Simulation summary

crystal & symmetry & system & method & remark & result & experiment \\
\hline
tin zinc selenide SnZnSe₂ & P6₃mc & two-dimensional crystal, 2 layers & HSE06+D3(BJ) & doubtful & E_vac − E_VBM 6.7 eV & - \\
zinc aluminum oxide Zn₃Al₂O₆ & R3m & neutral Alᵢ center, 44-atom cell, from the pure elements & DFT-PBEsol & doubtful & formation energy E_f 3.9 eV & - \\
YScPd intermetallic & P6̄2m & (101̄0)-oriented surface, 6.1 Å film & DFT-r2SCAN & - & WF 3.0 eV & - \\
Mg2MnI6 & P-31m & sheet, 1 layer & rVV10 & - & max. atomic spin moment m_s 4.517 μ_B & - \\
LuPtAl intermetallic & Pnma & (001)-oriented surface, 11.5 Å film & DFT-r2SCAN & - & WF 3.4 eV & - \\
hafnium tantalum molybdenum carbide Hf₂Ta₃Mo₃C₈ & P1 & neutral Mo_Ta center (site 2 of 3), 32-atom cell & DFT (LDA) & doubtful: the cells may differ in a second way, such as a distortion that only some of them made, so their differences needn't come from the stated change & density of electronic states g(E) within roughly 0.4 eV on either side of the Fermi level 0.309 states/eV per atom & - \\
1T-TiTe2 & P-3m1 & Ge substituting for Te, 1 in 18 & DFT-r2SCAN & - & density of electronic states g(E) within roughly 0.4 eV on either side of the Fermi level 0.436 states/eV per atom & - \\
Zr₂MnRh intermetallic & P4/mmm & (110)-oriented surface, 4.5 Å film & DFT-PBEsol & doubtful: a missing or small moment may come from starting with too little spin, or none & γ_surf 2.0 J m-2 & - \\
YScAu₂Ga₂ intermetallic & - & (112̄0)-oriented film, about 9 Å thick, with Cu for the outermost Au & DFT-PBEsol & - & mean nearest-neighbour distance 2.613 Å; out-of-plane distance between the outermost atoms 6.810 Å; minimum distance d_min from a substitution site to any atom in the rest of the slab 2.425 Å & - \\
titanium tin oxide Ti₆Sn₂O & P3̄m1 & - & DFT-HSE06 & - & density of electronic states g(E) within roughly 0.2 eV on either side of the Fermi level 0.551 states/eV per atom & - \\
orthorhombic BaSi2 & Pnma & F substituting for Si (site 2 of 3), 1 in 16 & DFT (LDA) & doubtful & computed largest energy gap near the Fermi level 0.389 eV & undoped BaSi2 (Pnma): band gap 1.3 eV \\
calcium rhodium boride CaRh₂B₂ & Fddd & - & rMS-RPBEl & doubtful: it includes the strain energy of another functional's geometry & ΔE_f -0.6 eV atom⁻¹ & - \\
Ga₃AlP₂Sb₂ & Amm2 & neutral V_Al center, 32-atom cell, from the pure elements & DFT (LDA) & doubtful: it includes the strain energy of another functional's geometry & formation energy E_f 2.6 eV & - \\
In4N3P & Pm & - & DFT-HSE06 & - & computed highest occupied to lowest unoccupied eigenvalue gap 0.068 eV & - \\
TiS₂I₂ & P1̄ & - & rVV10 & - & atomic volume 29 Å³/atom & - \\
palladium selenide Pd₃Se & Cmcm & (100)-oriented surface, 11.5 Å film & DFT-r2SCAN & - & density of electronic states g(E) within roughly 0.2 eV on either side of the Fermi level 0.555 states/eV per atom & - \\